Simulation summary

Crystal & Theory & Remark & log10(k1/s⁻¹), forward step, T = 200 °C & log10(k1/s⁻¹), forward step, T = 300 °C & log10(k1/s⁻¹), forward step, T = 400 °C & log10 of the site-normalized backward rate constant in s⁻¹ at unit coverages, 300 °C \\
\hline
dissociation of adsorbed CH₃CH into adsorbed CH₂CH and H on the Hf/N-terminated HfN(100) surface & harmonic transition-state theory on optB88-vdW//rev-vdW-DF2 & the same calculation in rev-vdW-DF2 missed its lab check on barriers & 7.4 & 8.3 & 8.9 & 4.7 \\